Task: estimate the PW91 result for ordered Ba₀.₅Sr₀.₅ZrO₃ [#25].
Answer: computed bandgap 3.29 eV

Task: estimate the HSE06@PBE result for ordered ZnS₀.₅Te₀.₃₇₅Se₀.₁₂₅ [#156].
Answer: computed E_g^dir 1.276 eV

Task: estimate the DFT (LDA) result for Cd₃Al₂SiO₈ [#8].
Answer: enthalpy of formation -2.29 eV per atom

Task: estimate the DFT (PBE) result for L1₀-ordered AuAg (-0.5% biaxial strain in the (100) plane) (remark: without LO-TO splitting).
Answer: highest phonon wavenumber at q = 0 (without LO–TO splitting) 149 cm^-1

Task: estimate the Stillinger-Weber (force field) result for ordered Cd₀.₅Zn₀.₅Se₀.₅Te₀.₅ [#160] (+1.6% biaxial strain in the (0001) plane, other dimensions held).
Answer: wavenumber of the lowest-lying optical phonon at the Brillouin zone centre (negative if imaginary) 68.44 cm^-1

Q: What does DFT (PBEsol) give for Li₂Ni₃SbO₈ [#166] (+1.5% biaxial strain in the (0001) plane)?
A: The lattice parameter a is 5.867 Å, the cell length c is 14.46 Å, the ρ is 5.080 g/cm3, the average nearest-neighbor distance is 1.950 Å, the shortest Sb nearest-neighbour distance is 2.005 Å and the distance from antimony to the furthest atom in its first coordination sphere is 2.005 Å.

Task: estimate the WC result for MoTiCr₂N₄ (molybdenum titanium chromium nitride) [#10] (on the lattice of HfTiCr2N4).
Answer: computed bandgap 0.00 eV

Task: estimate the MACE-MPA-0 (machine-learned potential) result for the Mo-Fe-Al compound MoFe₂Al [#225] (remark: not the ground state).
Answer: enthalpy of formation -0.20 eV per atom